At the hybrid DFT (HSE06) level, S on N's site next to a vacancy of Al in wurtzite AlN in P63mc (charge +1, spin 3/2, about Cs symmetry, nucleus: Al with 4 N at 1.88 to 1.90 Å, 1.9 Å from the atom with the most spin, mean of 2 alike) (remark: the ground state is unsure; the isotropic part lacks core polarization) shows a principal ²⁷Al hyperfine value (smallest in size) of -7.61 MHz, a principal ²⁷Al hyperfine value (middle in size) of -8.66 MHz and a principal ²⁷Al hyperfine value (largest in size) of -8.91 MHz.